DFT results

compound	space group	system	method	remark	CBM effective mass [m_e]
Sc4S4TeSe	C2/m	-	MGGAC	-	0.78
triclinic Sr2B2S5	P1, triclinic	-	GGA-PBEsol	-	1.64
orthorhombic Ag2CdGeS2Se2	Fmm2, orthorhombic	-	r2SCAN meta-GGA	-	0.10
Rb3K2AgO2Te	P-4m2	-	HSE06 hybrid DFT	-	0.56
tetragonal Zn3MoN4	I-42m, tetragonal	-	DFT-LDA	doubtful	0.62
Rb2YH5	I4mm	-	HSE06 hybrid DFT	-	1.68
rhombohedral Ga3VO7	R3m, rhombohedral	-	r2SCAN+rVV10	doubtful	5.02
CaZn2As2	P-3m1	-2% biaxial strain in the (0001) plane	DFT-LDA	-	0.29
orthorhombic Al4P2AsSb	Pmm2, orthorhombic	-	mTASK	-	0.27
Li3WO3F3	R3	-	GGA-PBEsol	doubtful	5.12
tetragonal BeCuAgSiS4	I-4, tetragonal	-	r2SCAN+D3(BJ)	doubtful	0.50
monoclinic CsLaTi2O6	C2/m, monoclinic	-	GGA-PBEsol	doubtful	2.20
ZnMg3SeTeS2	Pmm2	-	r2SCAN meta-GGA	-	0.25
trigonal Cd2Al2Se3Te2	P-3m1, trigonal	-	r2SCAN+D3(BJ)	-	0.34
monoclinic Au2SiS3	Cc, monoclinic	-	HSE06 hybrid DFT	-	0.44
trigonal Cd2Be2SSe3	P3m1, trigonal	-	r2SCAN meta-GGA	-	0.20